Calculated properties

Crystal; Space group; System; Functional; Barrier to splitting gaseous H2 in r2SCAN [eV]; Transition-state energy for splitting H2 in r2SCAN [eV]; Energy of H2's fragments side by side in r2SCAN [eV]
AlGaPt; R-3m, No. 166; (0001) slab; r2SCAN meta-GGA; 0.59; 0.59; 0.22